Within GGA-PBEsol, a neutral palladium-site vacancy (V_Pd) (site 2 of 4) in Mg₂TaPd₉ (P4/mmm, no. 123) (24-site supercell) is found to have a D(E) averaged from about 0.4 eV below to about 0.4 eV above E_F of 0.630 states/eV per atom.